Simulation summary

Formula; Functional; Remark; Result
NH adsorbed on Ni(111); rev-vdW-DF2; this method missed its lab check; formation energy (against NH3(g) and H2(g)) -0.25 eV
SiH on the Si-terminated (021) facet of TiSi2 in the C49 structure (axis convention a < c < b); RPBE//rev-vdW-DF2; the same calculation in rev-vdW-DF2 missed its lab check; formation energy (against SiH4(g) and H2(g)) -0.37 eV